| formula | space group | theory | result |
|---|---|---|---|
| InAuSc | P6_3/mmc | DFT (r2SCAN) | In 5p orbital occupancy per atom 2.5; normalized first moment of the occupied In 5p projected density of states about EF -3.37 eV |
| UScBa3S6 | R-3c | r²SCAN+rVV10 | S 3p orbital occupancy per atom 5.0; occupied S 3p band center relative to the valence band maximum -3.58 eV |
| Ga2CuTe3I | Cm | r²SCAN+rVV10 | Cu 3d orbital occupancy per atom 9.8; occupied Cu 3d band center relative to the valence band maximum -2.17 eV; Ga 4s orbital occupancy per atom 1.2; occupied Ga 4s band center relative to the valence band maximum -7.57 eV; Ga 4p orbital occupancy per atom 1.9; Te 5s orbital occupancy per atom 1.7 |
| ZnNiSc2C | P4/mmm | DFT (r2SCAN) | C 2p orbital occupancy per atom 3.6; normalized first moment of the occupied C 2p projected density of states about EF -3.69 eV |
| C15H12N4O2 | P-1 | r²SCAN+rVV10 | N 2p orbital occupancy per atom 2.8; occupied N 2p band center relative to the valence band maximum -6.03 eV |
| AlZn2Ag | Pmm2 | DFT (r2SCAN) | Ag 4d orbital occupancy per atom 9.8; normalized first moment of the occupied Ag 4d projected density of states about EF -5.83 eV; Zn 3d orbital occupancy per atom 10; normalized first moment of the occupied Zn 3d projected density of states about EF -8.12 eV; Al 3p orbital occupancy per atom 3.0; normalized first moment of the occupied Al 3p projected density of states about EF -4.43 eV |
| Zn9Pd4La11 | Cmmm | DFT (r2SCAN) | Zn 3d orbital occupancy per atom 9.9; normalized first moment of the occupied Zn 3d projected density of states about EF -7.11 eV |
| Sn3Pd4MgCa2 | P-4m2 | DFT (r2SCAN) | Pd 4d orbital occupancy per atom 9.5; normalized first moment of the occupied Pd 4d projected density of states about EF -3.30 eV; Sn 5s orbital occupancy per atom 1.5; normalized first moment of the occupied Sn 5s projected density of states about EF -7.68 eV; Sn 5p orbital occupancy per atom 3.2; normalized first moment of the occupied Sn 5p projected density of states about EF -2.81 eV |
| Sb2AsS2 | C2/m | r²SCAN+rVV10 | Sb 5s orbital occupancy per atom 1.8; occupied Sb 5s band center relative to the valence band maximum -8.80 eV; Sb 5p orbital occupancy per atom 2.6; As 4s orbital occupancy per atom 1.8; occupied As 4s band center relative to the valence band maximum -10.68 eV; As 4p orbital occupancy per atom 3.3 |
| K3SnGe2Br9 | P-3m1 | r²SCAN+rVV10 | K 3p orbital occupancy per atom 6.0; occupied K 3p band center relative to the valence band maximum -15.26 eV; Sn 5s orbital occupancy per atom 1.9; occupied Sn 5s band center relative to the valence band maximum -6.57 eV; Sn 5p orbital occupancy per atom 1.6; Ge 4s orbital occupancy per atom 1.9 |
| Zr3Ag2Al7 | R-3m | DFT (r2SCAN) | Zr 4d orbital occupancy per atom 3.2; normalized first moment of the occupied Zr 4d projected density of states about EF -2.14 eV; Ag 4d orbital occupancy per atom 9.7; normalized first moment of the occupied Ag 4d projected density of states about EF -6.69 eV; Al 3p orbital occupancy per atom 2.4; normalized first moment of the occupied Al 3p projected density of states about EF -4.18 eV |
| LuAP | P6_3/mmc | DFT (r2SCAN) | O 2p orbital occupancy per atom 5.1; occupied O 2p band center relative to the valence band maximum -2.85 eV |
| NpU3Na4N8 | R-3m | DFT (r2SCAN) | Np 5f orbital occupancy per atom 3.8; occupied Np 5f band center relative to the valence band maximum -1.13 eV; N 2p orbital occupancy per atom 3.8; occupied N 2p band center relative to the valence band maximum -3.07 eV |
| YPtAl5 | P4/mmm | DFT (r2SCAN) | Y 4d orbital occupancy per atom 2.7; normalized first moment of the occupied Y 4d projected density of states about EF -2.83 eV; Pt 5d orbital occupancy per atom 9.0; normalized first moment of the occupied Pt 5d projected density of states about EF -5.20 eV; Al 3p orbital occupancy per atom 2.1; normalized first moment of the occupied Al 3p projected density of states about EF -3.83 eV |
| C12H11Cl2MnN5O | Cc | r²SCAN+rVV10 | Mn 3d orbital occupancy per atom 5.2; occupied Mn 3d band center relative to the valence band maximum -1.88 eV; C 2p orbital occupancy per atom 2.5; occupied C 2p band center relative to the valence band maximum -6.02 eV; O 2p orbital occupancy per atom 4.7; occupied O 2p band center relative to the valence band maximum -4.98 eV |
| Ga2Au3Y | C2/m | DFT (r2SCAN) | Y 4d orbital occupancy per atom 2.1; normalized first moment of the occupied Y 4d projected density of states about EF -2.99 eV; Au 5d orbital occupancy per atom 9.6; normalized first moment of the occupied Au 5d projected density of states about EF -5.03 eV; Ga 4s orbital occupancy per atom 1.3; normalized first moment of the occupied Ga 4s projected density of states about EF -6.85 eV |
| Cm(H2PO2)3·H2O | P-1 | r²SCAN+rVV10 | occupation number n_6d per Cm atom 1.1; centroid of the occupied Cm 6d PDOS (VBM set to zero) -4.02 eV; occupation number n_5f per Cm atom 7.1; centroid of the occupied Cm 5f PDOS (VBM set to zero) -0.40 eV; H 1s orbital occupancy per atom 0.9; occupied H 1s band center relative to the valence band maximum -4.93 eV |
| CoCa5O6 | C2/m | r²SCAN+U | Co 3d orbital occupancy per atom 7.2; occupied Co 3d band center relative to the valence band maximum -2.74 eV; O 2p orbital occupancy per atom 5.4; occupied O 2p band center relative to the valence band maximum -1.55 eV |
| AgSb | Cmcm | r²SCAN+rVV10 | Ag 4d orbital occupancy per atom 9.8; normalized first moment of the occupied Ag 4d projected density of states about EF -4.95 eV; Sb 5s orbital occupancy per atom 1.8; normalized first moment of the occupied Sb 5s projected density of states about EF -9.11 eV; Sb 5p orbital occupancy per atom 3.4; normalized first moment of the occupied Sb 5p projected density of states about EF -3.22 eV |
| dissakisite-(La) (CaLaMgAl2Si3O13H) | - | DFT (r2SCAN) | La 5d orbital occupancy per atom 1.1; occupied La 5d band center relative to the valence band maximum -2.75 eV; La 4f orbital occupancy per atom 0.2; occupied La 4f band center relative to the valence band maximum -1.78 eV; Al 3p orbital occupancy per atom 0.7; occupied Al 3p band center relative to the valence band maximum -4.14 eV |
| Bi2SrAs2 | R-3m | r²SCAN+rVV10 | Bi 6s orbital occupancy per atom 1.9; normalized first moment of the occupied Bi 6s projected density of states about EF -11.34 eV; Bi 6p orbital occupancy per atom 2.9; normalized first moment of the occupied Bi 6p projected density of states about EF -3.58 eV; As 4s orbital occupancy per atom 1.8; normalized first moment of the occupied As 4s projected density of states about EF -10.97 eV |
| TiNiZn2 | F-43m | DFT (r2SCAN) | Ti 3d orbital occupancy per atom 3.4; normalized first moment of the occupied Ti 3d projected density of states about EF -1.74 eV; Ni 3d orbital occupancy per atom 8.9; normalized first moment of the occupied Ni 3d projected density of states about EF -1.94 eV; Zn 3d orbital occupancy per atom 9.9; normalized first moment of the occupied Zn 3d projected density of states about EF -7.47 eV |
| LaZr2Ga2 | I4/mmm | DFT (r2SCAN) | Ga 4s orbital occupancy per atom 1.1; normalized first moment of the occupied Ga 4s projected density of states about EF -6.24 eV; Ga 4p orbital occupancy per atom 2.4; normalized first moment of the occupied Ga 4p projected density of states about EF -1.68 eV |
| Rb2HfP2O8 | P-3 | DFT (r2SCAN) | O 2p orbital occupancy per atom 5.1; occupied O 2p band center relative to the valence band maximum -2.40 eV |